{"compound": "Ge4 Si3 Sn1", "space_group": "P3m1", "system": "+4.5% shear deformation between [0001] and [1-100]", "method": "DFT-LDA", "DOS near EF (about ±0.2 eV) [states/eV per atom]": 0.109, "strain energy Es [meV/atom]": 5.452, "shear stress σs [GPa]": 1.730}
{"compound": "Ge2 Sr1 Zn2", "space_group": "I4/mmm", "method": "PBEsol+D3(BJ)", "DOS near EF (about ±0.2 eV) [states/eV per atom]": 0.234}
{"compound": "AuCu3-type YSn3", "space_group": "Pm-3m", "system": "ε_[111] = -3.6%, uniaxial", "method": "DFT (PBEsol)", "remark": "doubtful", "DOS near EF (about ±0.2 eV) [states/eV per atom]": 0.481}
{"compound": "C11b TaNi2", "system": "biaxially strained by +2.25% in the (100) plane", "method": "DFT (PBE)", "DOS near EF (about ±0.2 eV) [states/eV per atom]": 0.495, "Fermi-surface average of vF [10⁵ m/s]": 3.782, "strain energy Es [meV/atom]": 8.475, "mean biaxial stress (tension positive) [GPa]": 4.436}
{"compound": "Hf2NbN3", "space_group": "I4/mmm", "system": "-1.2% uniaxial strain along [001]", "method": "DFT (PBEsol)", "DOS near EF (about ±0.2 eV) [states/eV per atom]": 0.349, "strain energy Es [meV/atom]": 3.141, "uniaxial stress (+ tensile, − compressive) [GPa]": -7.655}
{"compound": "B2 AgLi", "method": "optB86b-vdW", "DOS near EF (about ±0.2 eV) [states/eV per atom]": 0.292, "Fermi-surface average of vF [10⁵ m/s]": 9.237}
{"compound": "Al6 Cu1 Pt2", "space_group": "I4/mmm", "system": "biaxially strained by -0.75% in the (001) plane", "method": "r2SCAN+SOC", "DOS near EF (about ±0.2 eV) [states/eV per atom]": 0.344, "strain energy Es [meV/atom]": 0.852, "mean biaxial stress (tension positive) [GPa]": -1.238}
{"compound": "Pb4Ge3Sn", "space_group": "Pmm2", "method": "DFT-LDA", "DOS near EF (about ±0.2 eV) [states/eV per atom]": 0.208}
{"compound": "In1 Li1 O1", "space_group": "P4/mmm", "method": "DFT (PBEsol)", "remark": "doubtful", "DOS near EF (about ±0.2 eV) [states/eV per atom]": 0.151}
{"compound": "Cu1 O4 Sr2", "space_group": "I4/mmm", "method": "rSCAN", "remark": "doubtful", "DOS near EF (about ±0.2 eV) [states/eV per atom]": 0.260}
{"compound": "Cu3PSb", "space_group": "P3m1", "system": "at 2 GPa", "method": "DFT (PBEsol)", "DOS near EF (about ±0.2 eV) [states/eV per atom]": 0.546}
{"compound": "YTiGe", "space_group": "P4/nmm", "system": "-1.2% biaxial strain in the (001) plane", "method": "DFT (PBEsol)", "DOS near EF (about ±0.2 eV) [states/eV per atom]": 1.069, "strain energy Es [meV/atom]": 4.229, "mean biaxial stress (tension positive) [GPa]": -2.402}
{"compound": "alpha-NiS", "space_group": "P63/mmc", "system": "biaxially strained by -2.4% in the (0001) plane", "method": "DFT (r2SCAN)", "DOS near EF (about ±0.2 eV) [states/eV per atom]": 0.610, "Fermi-surface average of vF [10⁵ m/s]": 3.429, "strain energy Es [meV/atom]": 11.56, "mean biaxial stress (tension positive) [GPa]": -5.793}
{"compound": "S2 Se2 Ta1 W1", "space_group": "P3m1", "system": "under an applied pressure of 6 GPa", "method": "DFT-LDA", "DOS near EF (about ±0.2 eV) [states/eV per atom]": 0.430}
{"compound": "Si2 Ti1 Zr1", "space_group": "Cmmm", "method": "DFT-LDA", "DOS near EF (about ±0.2 eV) [states/eV per atom]": 0.534}
{"compound": "Cu5 Ta3", "space_group": "P-6m2", "method": "DFT (PBEsol)", "DOS near EF (about ±0.2 eV) [states/eV per atom]": 0.979}
{"compound": "TiAl", "space_group": "R-3m", "method": "DFT (PBE)", "DOS near EF (about ±0.2 eV) [states/eV per atom]": 1.117}
{"compound": "Pt2Ni2GeSi3", "space_group": "Pm", "system": "+1.6% biaxial strain in the (001) plane", "method": "PBE+rVV10L", "DOS near EF (about ±0.2 eV) [states/eV per atom]": 0.233}
{"compound": "Al3 Ta2", "space_group": "P4/m", "method": "DFT (r2SCAN)", "DOS near EF (about ±0.2 eV) [states/eV per atom]": 0.403}
{"compound": "Co1 Ge3 Pd2 Ti3", "space_group": "Amm2", "method": "AM05", "DOS near EF (about ±0.2 eV) [states/eV per atom]": 0.755}
{"compound": "Al2 W1", "space_group": "Fm-3m", "method": "AM05", "DOS near EF (about ±0.2 eV) [states/eV per atom]": 1.118, "Fermi-surface average of vF [10⁵ m/s]": 3.896}
{"compound": "tetragonal CrB", "system": "+4.5% shear deformation between [110] and [001]", "method": "SCAN", "DOS near EF (about ±0.2 eV) [states/eV per atom]": 0.502}
{"compound": "antiperovskite Sc3InB", "system": "under an applied pressure of 6 GPa", "method": "LAK", "DOS near EF (about ±0.2 eV) [states/eV per atom]": 0.827}
{"compound": "C2 Hf5 N3", "space_group": "C2/m", "method": "DFT-LDA", "DOS near EF (about ±0.2 eV) [states/eV per atom]": 0.219}